Calculated properties

Task: estimate the optB86b-vdW on r2SCAN geometries result for tungsten-site potassium (K_W) in tetragonal WSi2 (I4/mmm, tetragonal) (remark: not checked against measurements; may not be converged with the cell's size).
Answer: solution energy (against bulk K and bulk W) 7.31 eV

Task: estimate the RPBE//rev-vdW-DF2 result for the Hf(NH2)Br3* + H* → Hf(NH2)Br2* + HBr* step on the (100) surface of HfN with mixed Hf/N termination (remark: a lower path, on which other bonds change too, may exist; freeing the products takes more than this barrier; a reactant or product has no intact minimum).
Answer: activation barrier from the separately adsorbed reactants 3.17 eV